First-principles data

1. monoclinic Ba3In4Sn2 (C2/m, no. 12): DFT-r2SCAN electronic density of states N(EF) with SO coupling 0.34 per eV per atom
2. tetragonal Pd4Ag4Au (I4/mmm, no. 139): DFT-r2SCAN electronic density of states N(EF) with SO coupling 0.35 per eV per atom
3. tetragonal Ca2Cu4GaSn3 (P-4m2, no. 115): DFT-r2SCAN electronic density of states N(EF) with SO coupling 0.37 per eV per atom
4. cubic Tl3O4 (Fd-3m, no. 227): DFT-r2SCAN electronic density of states N(EF) with SO coupling 0.24 per eV per atom
5. HfCu3Si2 (C2/m): DFT-r2SCAN electronic density of states N(EF) with SO coupling 0.24 per eV per atom, SOC-corrected cohesive energy 4.82 eV atom⁻¹
6. Ti3TaC2As2 (P3m1): DFT-r2SCAN electronic density of states N(EF) with SO coupling 0.48 per eV per atom
7. rhombohedral In6SbO12 (R-3, no. 148): DFT-r2SCAN electronic density of states N(EF) with SO coupling 0.41 per eV per atom
8. Hf2Ni6Pt (C2/m): DFT-r2SCAN electronic density of states N(EF) with SO coupling 0.76 per eV per atom, SOC-corrected cohesive energy 5.44 eV atom⁻¹
9. tetragonal Sc5Pt4Au (P4/mmm, no. 123): DFT-r2SCAN electronic density of states N(EF) with SO coupling 0.53 per eV per atom
10. orthorhombic Sr3Mg4Pt4 (Immm, no. 71): DFT-r2SCAN electronic density of states N(EF) with SO coupling 0.32 per eV per atom
11. orthorhombic BaAlSn2 (Cmcm, no. 63): DFT-r2SCAN electronic density of states N(EF) with SO coupling 0.37 per eV per atom
12. YIr2Si4 (Pnma): DFT-r2SCAN electronic density of states N(EF) with SO coupling 0.18 per eV per atom, SOC-corrected cohesive energy 5.88 eV atom⁻¹
13. orthorhombic TiNb6Pt (Amm2, no. 38): DFT-r2SCAN electronic density of states N(EF) with SO coupling 0.95 per eV per atom, SOC-corrected cohesive energy 6.23 eV atom⁻¹
14. hexagonal Nb4AuSnC2 (P-6m2, no. 187): DFT-r2SCAN electronic density of states N(EF) with SO coupling 0.46 per eV per atom
15. tetragonal HfTa3Mn4 (P4/mmm, no. 123): DFT-r2SCAN electronic density of states N(EF) with SO coupling 0.59 per eV per atom, SOC-corrected cohesive energy 5.29 eV atom⁻¹
16. Ta4WMo5 (P4/mmm): DFT-r2SCAN electronic density of states N(EF) with SO coupling 0.45 per eV per atom
17. tetragonal Ba2AgAu3As4 (P-4m2, no. 115): DFT-r2SCAN electronic density of states N(EF) with SO coupling 0.41 per eV per atom
18. tetragonal RaMnAm2S5 (I4/mcm, no. 140): DFT-r2SCAN electronic density of states N(EF) with SO coupling 0.87 per eV per atom
19. monoclinic AgCu2SnF8 (C2/m, no. 12): r2SCAN+U electronic density of states N(EF) with SO coupling 0.51 per eV per atom
20. La2Ir3AgGa4 (P-4m2): DFT-r2SCAN electronic density of states N(EF) with SO coupling 0.74 per eV per atom
21. tetragonal Hf3MnPt12 (P4/mmm, no. 123): DFT-r2SCAN electronic density of states N(EF) with SO coupling 0.42 per eV per atom, SOC-corrected cohesive energy 6.16 eV atom⁻¹
22. rhombohedral Au2BiSb3 (R-3, no. 148): r2SCAN+rVV10 electronic density of states N(EF) with SO coupling 0.45 per eV per atom
23. orthorhombic Ti3IrN (Cmcm, no. 63): DFT-r2SCAN electronic density of states N(EF) with SO coupling 0.35 per eV per atom, SOC-corrected cohesive energy 6.32 eV atom⁻¹
24. SrIrGa4 (Pmma): DFT-r2SCAN electronic density of states N(EF) with SO coupling 0.26 per eV per atom